Computed values

| compound | space group | method | remark | magnetic moment per atom [μB/atom] |
|---|---|---|---|---|
| Ba35GdGe16O4 | Pm, monoclinic | DFT (r2SCAN) | - | 0.00 |
| ScZr2Ni2 | R-3, rhombohedral | DFT (r2SCAN) | - | 0.00 |
| LaTeBr | Pnma, orthorhombic | r²SCAN+rVV10 | - | 0.00 |
| Pd3PtSb4 | P2/m, monoclinic | OFR2 | - | 0.00 |
| Ta2Al4C5 | R-3m | DFT (r2SCAN) | - | 0.00 |
| NiCoO2 | R-3m, rhombohedral | r²SCAN+U | - | 0.25 |
| Ta2W2As | P4mm, tetragonal | DFT (r2SCAN) | - | 0.00 |
| Cu4Ge | I4/m, tetragonal | DFT (r2SCAN) | - | 0.00 |
| NaZr2TaC2S2 | R-3m, rhombohedral | DFT (r2SCAN) | - | 0.00 |
| La3B3N | P-1, triclinic | DFT (r2SCAN) | the magnetic order is undecided | 0.13 |
| Sc35GeN32 | P4/mmm | DFT (r2SCAN) | - | 0.00 |
| Nb2OsB2 | P4/mnc | DFT (r2SCAN) | - | 0.00 |